First-principles data

| Formula | Case | Method | Remark | CBO change (InSe minus polar layer) [eV] | Atom-averaged electrostatic potential shift, InSe minus polar layer [V] |
|---|---|---|---|---|---|
| monolayer InSe on a polar monolayer of α-In2Se3-type Al2Te3 | 1×1 on 1×1 cells, the polar layer strained to fit, as the polar layer's dipole switches from away from InSe to toward it | HSE06 on r2SCAN+rVV10 geometries | not checked against measurements | -1.468 | 1.443 |